First-principles data

- Y2O (#164), spin polarization neglected: r2SCAN density ρ 4.44 g/cc, cohesive energy 5.75 eV atom⁻¹, N(EF) 1.188 per eV per atom
- CaMgHf2N4 (P2/c): r2SCAN density ρ 8.24 g/cc, energy relative to competing phases 67 meV atom⁻¹, cohesive energy 6.14 eV atom⁻¹
- Ti6Sc6Zn8N9 (#147): r2SCAN density ρ 5.52 g/cc, energy relative to competing phases 81 meV atom⁻¹, cohesive energy 5.03 eV atom⁻¹, N(EF) 0.36 per eV per atom
- CuZrP2 (#129): r2SCAN density ρ 5.97 g/cc, energy relative to competing phases 41 meV atom⁻¹, cohesive energy 4.94 eV atom⁻¹, N(EF) 0.34 per eV per atom
- SnCdLi2Se4 (#121): r²SCAN+rVV10 density ρ 4.54 g/cc, energy relative to competing phases -18 meV atom⁻¹, cohesive energy 3.27 eV atom⁻¹; vs measured: SnCdLi2Se4 (orthorhombic): density = 4.511 g/cm³ (calculated from X-ray cell)
- Ti6GeSi (#81): r2SCAN density ρ 4.85 g/cc, energy relative to competing phases 17 meV atom⁻¹, cohesive energy 5.09 eV atom⁻¹, N(EF) 0.66 per eV per atom
- PbO (#39): r2SCAN density ρ 9.12 g/cc, energy relative to competing phases 21 meV atom⁻¹, cohesive energy 4.06 eV atom⁻¹; vs measured: PbO (phase not stated): density = 9.53 g/cm³, cohesive energy = 662 kJ/mol, or 3.43 eV per atom (heats of formation)
- Fe2LaAsN (#63): r2SCAN density ρ 7.29 g/cc, energy relative to competing phases 3 meV atom⁻¹, cohesive energy 4.98 eV atom⁻¹, N(EF) 0.31 per eV per atom